When As2Te5 in C2/m, #12 is calculated with r2SCAN+D3(BJ), the density of states within about 0.2 eV of the Fermi level is 0.082 states/eV per atom.
We ran OFR2 on MnNiZn2 in I4/mmm, #139 (external pressure of 3 GPa) and found that its density of states within about 0.2 eV of the Fermi level is 0.368 states/eV per atom, its mean Fermi velocity is 5.462 10⁵ m/s, its spin polarisation near the Fermi level is -26.05 % and its largest spin moment on one atom is 3.432 μB.